compound; case; method; remark; result
non-crystalline In-Zn oxide of metal composition In:Zn = 2:1; "In atom (bonded to 5 O; 3.19 Å from the defect) at an O vacancy holding two H (charge +2; as one H on metal and a hydroxyl; the missing O was bonded to 2 In and 2 Zn; nearest metals Zn at 2.2 Å, In at 2.2 Å, Zn at 2.3 Å, In at 2.6 Å and In at 2.9 Å)"; LAK on r2SCAN geometries; "such values missed their lab check, which had only other elements; a learned potential made the glass; includes a lasting rearrangement of the glass"; QCC C_Q for In-115 222 MHz
amorphous mixed oxide of indium, gallium and zinc in the atomic proportions 3:2:1; In atom (bonded to 6 O at 2.13 to 2.42 Å), defect-free, quenched sample 6; LAK on r2SCAN geometries; "such values missed their lab check, which had only other elements; a learned potential made the glass"; QCC C_Q for In-115 -106 MHz
non-crystalline In-Ga oxide of metal composition In:Ga = 2:1; "In atom (bonded to 6 O and 1 H; to 6 O without the defect; 2.13 Å from the defect) at interstitial H (charge -1; as H on metal; nearest metals In at 1.8 Å, In at 2.0 Å, In at 2.1 Å, Ga at 3.2 Å and In at 3.5 Å)"; HSE06 on r2SCAN geometries; "such values missed their lab check, which had only other elements; a learned potential made the glass; usually not the lowest form at this charge"; QCC C_Q for In-115 -235 MHz
amorphous In-Ga-Zn oxide (In:Ga:Zn = 10:1:1); "In atom (with a share of the trapped electrons; neighbours O at 2.20, 2.29, 2.30, 2.37 and 2.38 Å; nearest metal Ga at 2.80 Å; 2.0 Å from the defect) at an O vacancy with one H 3.3 Å away (charge -1; as H on metal; the missing O was bonded to 2 Ga and 1 Zn; the metals nearest to the vacant site are Ga at 1.6 Å, In at 2.0 Å, Ga at 2.2 Å, Zn at 3.3 Å and In at 3.7 Å)"; HSE06 on r2SCAN geometries; "such values missed their lab check, which had only other elements; a learned potential made the glass; it may ionize in a larger cell; metals trap two of the electrons, and in HSE06 such forms are almost never as stable as charge +1; includes a lasting rearrangement of the glass"; "QCC C_Q for In-115 -155 MHz; electric field gradient asymmetry parameter 0.72"
non-crystalline In-Ga oxide of metal composition In:Ga = 3:1; "In atom (bonded to 5 O; 3.86 Å from the defect) at an O vacancy (charge 0; the missing O was bonded to 4 In; nearest metals In at 1.5 Å, In at 2.2 Å, In at 2.2 Å, In at 2.5 Å and In at 3.7 Å)"; HSE06 on r2SCAN geometries; "such values missed their lab check, which had only other elements; a learned potential made the glass"; QCC C_Q for In-115 214 MHz
amorphous mixed oxide of indium, gallium and zinc in the atomic proportions 3:1:1; "In atom (bonded to 4 O; to 5 O without the defect; 2.50 Å from the defect) at an O vacancy (charge +2; the missing O was bonded to 4 In; nearest metals In at 2.2 Å, In at 2.5 Å, In at 2.6 Å, In at 2.7 Å and In at 3.1 Å)"; HSE06 on r2SCAN geometries; "such values missed their lab check, which had only other elements; a learned potential made the glass"; QCC C_Q for In-115 331 MHz